Computed values

Crystal & System & Functional & Remark & log10 of the ratio of the uptake rate on Mo(110) to that on Si$_{3}$N$_{4}$ at 150 °C & log10 of the ratio of the uptake rate on Mo(110) to that on Si$_{3}$N$_{4}$ at 250 °C & log10 of the ratio of the uptake rate on Mo(110) to that on Si$_{3}$N$_{4}$ at 350 °C \\
\hline
bare Mo(110) vs. amorphous Si$_{3}$N$_{4}$ (4.3 nm⁻² NH$_{2}$, 4.3 nm⁻² NH) & initial uptake of tetrakis(dimethylamido)molybdenum after the inhibitor (dimethylamino)trimethylsilane (100 Pa; a full layer wherever it stays), gas-phase precursor at a pressure of 10 Pa & transition-state theory on r2SCAN+rVV10 (no better than guessing on published processes) & this method missed its lab check on sticking probabilities; first steps on ideal surfaces, not a film's selectivity; one patch of a glass that a learned potential made; the reference surface relaxed to a lower form; the slab has a lower form; this approach missed its lab check on selectivity; uptake on Mo(110) may be too high & -11.2 & -9.6 & -8.4 \\